Computed values

Zn4SeS3 [P-43m] by PBEsol (remark: without LO-TO splitting) => top zone-centre optical mode 310 cm-1
Mn2BiBr [P3m1] by PBE => theoretical electronic band gap 0.35 eV
CdSSe4 [Pmn21], -1.6% axial strain in the [100] direction by PBE+D3(BJ) => direction-averaged hole mass mh (harmonic mean) 0.386 m_0, elastic strain energy 1.309 meV atom⁻¹, longitudinal stress in uniaxial tension (+) or compression (−) -0.792 GPa
Pt2Ti2SiGe [P-4m2], -2.4% axial strain in the [100] direction by GW (G₀W₀@PBEsol) => theoretical direct band gap 1.133 eV
In2Pt [Fm-3m] by PBEsol => density of states N(E) averaged over approximately EF ± 0.2 eV 0.373 states/eV per atom, Fermi velocity averaged over the Fermi surface 11.54 10⁵ m/s
Pb2CGe [P-4m2] by r2SCAN => cell volume per atom 25.3 Å3/atom
BAlP2 [P-4m2] by PBE => GH 75.72 GPa, E_VRH 184.7 GPa, elastic stiffness constant C11 216.2 GPa, elastic stiffness constant C12 29.17 GPa, elastic stiffness constant C13 68.52 GPa
Zn2CdMgO4 [Amm2], under +2.25% shear between [001] and [010] by LDA => theoretical direct band gap 0.609 eV
SnSi3C2Ge2 [Cm], +2% axial strain in the [001] direction by PBEsol => unit-cell parameter a 11.86 Å, b 3.549 Å, cell length c 6.439 Å, ρ 4.613 g/cc, average nearest-neighbour interatomic distance 2.072 Å, distance from carbon to the closest atom in its first coordination shell 1.880 Å
B2NP [P-4m2] by MACE-MPA-0 (machine-learned potential) (remark: doubtful: it relaxed to a cell whose proportions differ from the given one's by over 8%) => elastic stiffness constant C44 133.7 GPa, Poisson's ratio (Hill) 0.272, empirically predicted hardness HV 13.50 GPa, polycrystalline P-wave velocity 9.543 km s⁻¹, isotropic aggregate VS 5.338 km s⁻¹, Debye temperature from elastic wave velocities 856.5 K
In3GaSe4 [I-42m], -0.75% uniaxial strain along [001] by r2SCAN => elastic strain energy 0.349 meV atom⁻¹, longitudinal stress in uniaxial tension (+) or compression (−) -0.528 GPa
Al5GaAs6 [Pmm2], +1% axial strain in the [010] direction by PBEsol => longest As bond length in the first coordination shell 2.469 Å, mean ε_trans -0.256 %
AsSe [Fm-3m], at the lattice parameters of AsTe by MS2 => theoretical electronic band gap 0.00 eV [observed: unstrained AsSe (amorphous): optical gap 2.0 eV (approximate)]
rock salt BN by rVV10 => bulk modulus B 354 GPa [observed: BN (4-coordinate): bulk modulus 369 GPa]
MoTiN2 [P-6], biaxially strained by +1.6% in the (0001) plane by r2SCAN => unit-cell parameter a 5.159 Å, cell length c 5.621 Å, ρ 6.608 g/cc, average nearest-neighbour interatomic distance 2.028 Å, distance from titanium to the closest atom in its first coordination shell 1.974 Å, longest Ti bond length in the first coordination shell 2.142 Å
CoKO2 [I-4], biaxially strained by +0.75% in the (001) plane by PBEsol+U => theoretical electronic band gap 1.15 eV